According to DFT-LDA, a parallel bilayer of GaS in AbbA BccB stacking (at -4% biaxial strain, sites lettered from the bottom, anions in capitals) (remark: not checked against measurements) has a vdW gap d_vdW (atomic plane to atomic plane) of 3.080 Å, an electrostatic potential jump from the vacuum below to the vacuum above of -23.0 mV, an interlayer shear mode (SM) frequency for rigid layers of 15.2 1/cm, a LB mode frequency (rigid-layer approximation) of 28.3 1/cm and an atom-averaged electrostatic potential of the upper layer minus that of the lower layer of -22.6 mV.